| crystal | space group | case | theory | remark | result |
|---|---|---|---|---|---|
| monoclinic HfO2 | P21/c | Zr on Hf's site next to interstitial F, charge -1, atom: O with 2 Hf at 2.06 to 2.12 Å, 1 Zr at 2.10 Å, 1 F at 2.26 Å and 2 O at 2.46 to 2.65 Å, 2.1 Å from the defect | r2SCAN | - | Bader charge of O (ground state) -1.27 e; change in the Bader charge of O (from the perfect crystal) 0.02 e |
| m-ZrO2 | - | Ta substitutional on Zr neighboring an O self-interstitial, charge -1 | r2SCAN | - | Bader charge of O (mean over 2 atoms 4.1 Å from the defect's centre) -1.35 e; Bader charge of O (one atom 4.5 Å from the defect's centre) -1.35 e; Bader charge of O (one atom 4.9 Å from the defect's centre) -1.36 e; Bader charge of O (one atom 5.1 Å from the defect's centre) -1.36 e |
| (0001) face of hexagonal-phase La2O3 after hydroxylation, with OH at an areal density of 10.0 nm⁻² | - | surface O atom (bonded to 3 La, and to Al of the adsorbate; 0.8 Å below the adsorbate-free surface's top heavy atom) beside the adsorbed product of the step O-AlEt2* + H2O → O-AlEt(OH)* + C2H6 (earlier: AlEt3 monomer binds at O-H and loses Et as C2H6), coverage 0.83 per nm² | r2SCAN on r2SCAN+rVV10 geometries | one of several forms of this termination; the surface is metastable, as it has a lower form; the product may have lower forms; a little less sure, as it converged slowly | Bader charge of O (with the core hole, counting its charge) -0.89 e |
| clean a-Al2O3 slab | - | surface O atom (bonded to 2 Al, and to Zr of the adsorbate; 0.2 Å above the adsorbate-free surface's top heavy atom; one of 2 alike) beside intact adsorbed ZrCl4, coverage 0.90 per nm² | r2SCAN on r2SCAN+rVV10 geometries | one small patch, and a learned potential made the glass; at best metastable, as a reacted form is lower | Bader charge of O (ground state) -1.53 e; Bader charge of O (with the core hole, counting its charge) -0.89 e; range of the initial-state O 1s shifts over the like atoms (highest less lowest) 0.20 eV |